DFT results

Calculations on Mg4SnSe2STe2 in No. 6 with WC (remark: doubtful: it includes the strain energy of another functional's geometry) yield an E_mix (ref. Mg4SnS3Te2 and Mg4SnSe3Te2, both R3m) of 4.171 meV atom⁻¹.